Within r2SCAN, Ni3Pt4Cu (space group P4/mmm) (+3% [001] uniaxial strain, lateral dimensions fixed) is found to have a DOS within ~0.2 eV of EF of 0.917 states/eV per atom, a degree of spin polarisation around EF of -59.44 % and a max. atomic spin moment ms of 1.034 Bohr magnetons. Within AM05, C2Si3 (space group Imma) (at 1.5 GPa) (remark: doubtful) is found to have a DOS within ~0.2 eV of EF of 0.171 states/eV per atom. Within PBEsol, MgSc2Sn2 (space group P4/mbm) (at the lattice parameters of MgSc2Ge2) is found to have a DOS within ~0.2 eV of EF of 0.412 states/eV per atom. Y5SiS4 (space group I4/m) was studied in BLYP, where its DOS within ~0.2 eV of EF equals 0.417 states/eV per atom. CoIn6 (space group P4/mmm) (under uniaxial strain of +2% in the [100] direction) was studied in AM05, where its DOS within ~0.2 eV of EF equals 0.625 states/eV per atom. Within LDA, Sc3NiGa3Ge2 (space group P-62m) is found to have a DOS within ~0.2 eV of EF of 0.511 states/eV per atom. NbRu2Al3 (space group P4/mmm) (+2.25% shear strain between [001] and [100]) was studied in PBEsol, where its DOS within ~0.2 eV of EF equals 0.742 states/eV per atom, its energy difference ΔE with respect to the unstrained lattice equals 2.793 meV per atom and its shearing stress equals 2.806 GPa. MgTi3Co4 (space group R-3m) was studied in LDA, where its DOS within ~0.2 eV of EF equals 0.974 states/eV per atom, its degree of spin polarisation around EF equals 10.61 % and its max. atomic spin moment ms equals 0.373 Bohr magnetons. Within PBEsol+SOC, CaFeSn (space group P4/nmm) is found to have a DOS within ~0.2 eV of EF of 0.798 states/eV per atom, a max. atomic spin moment ms of 2.421 Bohr magnetons and a largest single-atom μ_orb (magnitude) of 0.107 Bohr magnetons. Within EV93, FeNi5 (space group P4/mmm) is found to have a DOS within ~0.2 eV of EF of 1.164 states/eV per atom, a degree of spin polarisation around EF of -72.84 % and a max. atomic spin moment ms of 2.666 Bohr magnetons. Within PBEsol, RbPrSe2 (space group R-3m) (under biaxial strain of +1.6% in the (10-10) plane) (remark: doubtful: the cells may be in different spin or electronic states, so their differences needn't come from the stated change) is found to have a DOS within ~0.2 eV of EF of 1.605 states/eV per atom, an average Fermi velocity of 0.470 10⁵ m/s and an energy difference ΔE with respect to the unstrained lattice of -11.16 meV per atom. HfTaW2Ge2 (space group P4mm) was studied in LAK, where its DOS within ~0.2 eV of EF equals 0.665 states/eV per atom. MoIr3 (space group P63/mmc) was studied in PBEsol (remark: doubtful), where its DOS within ~0.2 eV of EF equals 0.653 states/eV per atom. TaVSi3C5 (space group P3m1) was studied in MVS, where its DOS within ~0.2 eV of EF equals 0.300 states/eV per atom. Within r2SCAN+D3(BJ), RuI3 (space group P6_3/mcm) is found to have a DOS within ~0.2 eV of EF of 0.966 states/eV per atom. Within LDA, Sc4CGa2 (space group I4/mmm) (at the lattice parameters of Y4CGa2) (remark: doubtful: the average over energy may be far from the value at the Fermi level itself, and can even change the other way) is found to have a DOS within ~0.2 eV of EF of 0.315 states/eV per atom.